DFT results

With transition-state theory on r2SCAN+rVV10, we obtain for the reaction O-H* + HfCp2Cl2 → O-Hf(C5H5)Cl2* + CpH (HfCp2Cl2 = dichlorobis(cyclopentadienyl)hafnium) on β-Si3N4(0001) surface with OH and NH densities of 6.0 and 6.0 nm⁻², respectively (A = 1.50 nm², P = 10 Pa) (remark: this method missed its lab check on sticking probabilities; the slab has a lower form; with estimated vibrations) a log10 of the net rate per site in s⁻¹ at 150 °C, ignoring competing reactions of -11.5, a log10 of the net rate per site in s⁻¹ at 250 °C, ignoring competing reactions of -9.5, a log10 of the net rate per site in s⁻¹ at 350 °C, ignoring competing reactions of -8.2 and a log10 of the net rate per site in s⁻¹ at 450 °C, ignoring competing reactions of -7.1.
Calculations on the reaction Ru(chd)(CO)3 → Ru(chd)(CO)3* (between the inhibitors; Ru(chd)(CO)3 = tricarbonyl(1,3-cyclohexadiene)ruthenium) at a full inhibitor layer of trimethoxy(propyl)silane (bound by Si(nPr)(OMe)3 → SiC6H15O3* + ½ H2; 1.9 per nm²) on bare Ru(0001) slab (A = 1.57 nm², P = 10 Pa) with transition-state theory on rev-vdW-DF2//r2SCAN+rVV10 (remark: not checked against measurements; from a constrained structure, not a true saddle; the inhibitors move aside, over an unknown barrier; the top may be a constrained point on the way into the layer; with estimated vibrations) yield a log10 of the net rate per site in s⁻¹ at 150 °C, ignoring competing reactions of -14.7, a log10 of the net rate per site in s⁻¹ at 250 °C, ignoring competing reactions of -12.3 and a log10 of the net rate per site in s⁻¹ at 350 °C, ignoring competing reactions of -10.7.
Calculations on the reaction [C2H3O2]* + MoO2Br2 → Br* + [C2H3O2]MoO2Br* at a full inhibitor layer of acetic acid (bound by AcOH + OH* → C2H3O2* + H2O; 5.4 per nm²) on amorphous Al2O3 with 7.2 OH per 100 Å² of surface (A = 1.11 nm², P = 10 Pa) with transition-state theory on rev-vdW-DF2//r2SCAN+rVV10 (remark: not checked against measurements; a chelated product may be lower; from a constrained structure, not a true saddle; includes a rearrangement of the surface; one patch of a glass that a learned potential made; other bonds change too; the product can fall back, so it assumes a further step that takes 1 s; the reference layer relaxed to a lower form; the slab has a lower form; with estimated vibrations) yield a log10 of the net rate per site in s⁻¹ at 250 °C, ignoring competing reactions of -18.1, a log10 of the net rate per site in s⁻¹ at 400 °C, ignoring competing reactions of -17.2 and a log10 of the net rate per site in s⁻¹ at 550 °C, ignoring competing reactions of -16.5.
With transition-state theory on rev-vdW-DF2//r2SCAN+rVV10, we obtain for the reaction [C4H9O3P]H* + Mo(NtBu)2(NMe2)2 → [C4H9O3P]Mo(NtBu)2(NMe2)* + HNMe2 (Mo(NtBu)2(NMe2)2 = bis(tert-butylimido)bis(dimethylamido)molybdenum) at a full inhibitor layer of butylphosphonic acid (bound by BuPO3H2 → PC4H10O3* + ½ H2; 5.6 per nm²), less one molecule per cell, on clean (100) surface of TiN (A = 1.78 nm², P = 10 Pa) (remark: not checked against measurements; from a constrained structure, not a true saddle; the final products' energy is unknown; with estimated vibrations) a log10 of the net rate per site in s⁻¹ at 150 °C, ignoring competing reactions of -57.1, a log10 of the net rate per site in s⁻¹ at 250 °C, ignoring competing reactions of -47.6 and a log10 of the net rate per site in s⁻¹ at 350 °C, ignoring competing reactions of -41.1.
Calculations on the reaction O-H* + MoO2Cl2 → O-MoO2Cl* + HCl at a full inhibitor layer of (dimethylamino)trimethylsilane (bound by SiMe3(NMe2) + H* → SiC3H9* + C2H7N; 2.5 per nm²), less one molecule per cell, on α-cristobalite SiO2(101) with 4.9 single silanols per nm² (1.63 nm² cell, gas at 10 Pa) with transition-state theory on rev-vdW-DF2//r2SCAN+rVV10 (remark: not checked against measurements; with estimated vibrations) yield a log10 of the net rate per site in s⁻¹ at 250 °C, ignoring competing reactions of -2.7, a log10 of the net rate per site in s⁻¹ at 400 °C, ignoring competing reactions of -2.4 and a log10 of the net rate per site in s⁻¹ at 550 °C, ignoring competing reactions of -2.1.
With transition-state theory on rev-vdW-DF2//r2SCAN+rVV10, we obtain for the reaction C5H4N* + H2O → pyridine + OH* at a full inhibitor layer of pyridine (bound by pyridine → C5H4N* + ½ H2; 4.7 per nm²) on bare Cu(111) (1.48 nm² cell, gas at 10 Pa) (remark: r2SCAN+rVV10 missed its lab check on layers' densities and losses; a higher saddle may lie on the way) a log10 of the net rate per site in s⁻¹ at 150 °C, ignoring competing reactions of -7.6, a log10 of the net rate per site in s⁻¹ at 250 °C, ignoring competing reactions of -6.0, a log10 of the net rate per site in s⁻¹ at 350 °C, ignoring competing reactions of -4.9 and a log10 of the net rate per site in s⁻¹ at 450 °C, ignoring competing reactions of -4.1.
With transition-state theory on rev-vdW-DF2//r2SCAN+rVV10, we obtain for the reaction HfCp2Cl2 → Hf(C5H5)2Cl* + Cl* (HfCp2Cl2 = dichlorobis(cyclopentadienyl)hafnium) at a full inhibitor layer of aniline (bound by aniline → C6H6N* + ½ H2; 2.0 per nm²), less one molecule per cell, on bare W(110) slab (A = 1.48 nm², P = 10 Pa) (remark: not checked against measurements; the product can fall back, so it assumes a further step that takes 1 s; with estimated vibrations) a log10 of the net rate per site in s⁻¹ at 150 °C, ignoring competing reactions of 3.3, a log10 of the net rate per site in s⁻¹ at 250 °C, ignoring competing reactions of 1.7 and a log10 of the net rate per site in s⁻¹ at 350 °C, ignoring competing reactions of -0.9.
Calculations on the reaction [C4H9S]* + Hf(NMe2)4 → NMe2* + [C4H9S]Hf(NMe2)3 (Hf(NMe2)4 = tetrakis(dimethylamido)hafnium) at a full inhibitor layer of butanethiol (bound by BuSH + OH* → C4H9S* + H2O; 2.7 per nm²) on amorphous TiO2 with 4.1 OH per 100 Å² of surface (A = 1.46 nm², P = 10 Pa) with transition-state theory on optB88-vdW//r2SCAN+rVV10 (remark: not checked against measurements; no saddle was found; one patch of a glass that a learned potential made; the adsorbed product is only the whole precursor, with a bridging ligand; the products lie above the transition state; with estimated vibrations) yield a log10 of the net rate per site in s⁻¹ at 150 °C, ignoring competing reactions of -3.8, a log10 of the net rate per site in s⁻¹ at 250 °C, ignoring competing reactions of 0.8 and a log10 of the net rate per site in s⁻¹ at 350 °C, ignoring competing reactions of 1.4.
Calculations on the reaction AsH3 → AsH2* + H* on Si0.5Ge0.5(100)-(2×1), with one Cl on each dimer atom (1.22 nm² cell, gas at 10 Pa) with transition-state theory on ωB97M-V//r2SCAN+rVV10 (remark: r2SCAN+rVV10 missed its lab check on sticking probabilities; one random arrangement of the alloy; the product can fall back, so it assumes a further step that takes 1 s; with estimated vibrations) yield a log10 of the net rate per site in s⁻¹ at 150 °C, ignoring competing reactions of -18.9, a log10 of the net rate per site in s⁻¹ at 250 °C, ignoring competing reactions of -15.1, a log10 of the net rate per site in s⁻¹ at 350 °C, ignoring competing reactions of -14.0 and a log10 of the net rate per site in s⁻¹ at 450 °C, ignoring competing reactions of -13.9.
With transition-state theory on optB88-vdW//r2SCAN+rVV10, we obtain for the reaction SiMe3(NEt2) → SiMe3* + NEt2* (SiMe3(NEt2) = (diethylamino)trimethylsilane) on amorphous HfO2 with 6.7 OH per nm² (1.19 nm² cell, gas at 10 Pa) (remark: r2SCAN+rVV10 missed its lab check on sticking probabilities; a product has no bond to the surface, and might desorb; one patch of a glass that a learned potential made; the product can fall back, so it assumes a further step that takes 1 s; with estimated vibrations) a log10 of the net rate per site in s⁻¹ at 150 °C, ignoring competing reactions of -11.5, a log10 of the net rate per site in s⁻¹ at 250 °C, ignoring competing reactions of -11.6, a log10 of the net rate per site in s⁻¹ at 350 °C, ignoring competing reactions of -12.5 and a log10 of the net rate per site in s⁻¹ at 450 °C, ignoring competing reactions of -13.2.
Calculations on the reaction Si-H* + PH3 → Si-PH2* + H2 on Si(110), with one H on each top Si atom (1.25 nm² cell, gas at 10 Pa) with transition-state theory on optB88-vdW//r2SCAN+rVV10 (remark: r2SCAN+rVV10 missed its lab check on sticking probabilities; with estimated vibrations) yield a log10 of the net rate per site in s⁻¹ at 150 °C, ignoring competing reactions of -21.2, a log10 of the net rate per site in s⁻¹ at 250 °C, ignoring competing reactions of -16.8, a log10 of the net rate per site in s⁻¹ at 350 °C, ignoring competing reactions of -13.8 and a log10 of the net rate per site in s⁻¹ at 450 °C, ignoring competing reactions of -11.5.
Calculations on the reaction [C4H9S]* + Ru(EtCp)2 → EtCp* + [C4H9S]Ru(EtCp) (Ru(EtCp)2 = bis(ethylcyclopentadienyl)ruthenium) at a full inhibitor layer of butanethiol (bound by BuSH + OH* → C4H9S* + H2O; 3.1 per nm²), less one molecule per cell, on amorphous Ta2O5 with 4.7 OH per 100 Å² of surface (A = 1.27 nm², P = 10 Pa) with transition-state theory on ωB97M-V//r2SCAN+rVV10 (remark: not checked against measurements; from a constrained structure, not a true saddle; one patch of a glass that a learned potential made; the products lie above the transition state; the slab has a lower form; with estimated vibrations) yield a log10 of the net rate per site in s⁻¹ at 150 °C, ignoring competing reactions of -17.7, a log10 of the net rate per site in s⁻¹ at 250 °C, ignoring competing reactions of -12.4 and a log10 of the net rate per site in s⁻¹ at 350 °C, ignoring competing reactions of -10.6.
Calculations on the reaction Ru(tmm)(CO)3 → Ru(tmm)(CO)2* + CO* (Ru(tmm)(CO)3 = tricarbonyl(trimethylenemethane)ruthenium) at a full inhibitor layer of bis(dimethylamino)dimethylsilane (bound by SiMe2(NMe2)2 → SiC6H17N2* + ½ H2; 2.0 per nm²), less one molecule per cell, on bare Mo(110) slab (A = 1.54 nm², P = 10 Pa) with transition-state theory on optB88-vdW//r2SCAN+rVV10 (remark: not checked against measurements; an unconfirmed saddle; the inhibitors move aside, over an unknown barrier; the product can fall back, so it assumes a further step that takes 1 s; with estimated vibrations) yield a log10 of the net rate per site in s⁻¹ at 150 °C, ignoring competing reactions of -4.1, a log10 of the net rate per site in s⁻¹ at 250 °C, ignoring competing reactions of -3.2 and a log10 of the net rate per site in s⁻¹ at 350 °C, ignoring competing reactions of -2.6.
Calculations on the reaction N-H* + Ru(dmpd)2 → N-Ru(dmpd)* + Hdmpd (Ru(dmpd)2 = bis(2,4-dimethylpentadienyl)ruthenium) on AlN(0001), with NH2 on three in four of the top Al atoms and NH3 on the rest (1.00 nm² cell, gas at 10 Pa) with transition-state theory on r2SCAN+rVV10 (remark: this method missed its lab check on sticking probabilities; a lower path may exist; an upper limit; the polar slab has an unscreened field) yield a log10 of the net rate per site in s⁻¹ at 150 °C, ignoring competing reactions of -25.0, a log10 of the net rate per site in s⁻¹ at 250 °C, ignoring competing reactions of -20.4, a log10 of the net rate per site in s⁻¹ at 350 °C, ignoring competing reactions of -17.3 and a log10 of the net rate per site in s⁻¹ at 450 °C, ignoring competing reactions of -14.9.